orthorhombic GeSi11 (space group C222), neutral silicon vacancy (site 1 of 5), germanium-rich, 24 atoms/cell; LAK (remark: doubtful: it includes the strain energy of another functional's geometry); E_f: 4.14 eV
tetragonal Ca2Pt3AlGe4 (space group P-4m2), neutral platinum-on-germanium antisite defect (site 3 of 3), vs. pure elements, 30 atoms/cell; MACE-MPA-0 (machine-learned potential); E_f: -0.11 eV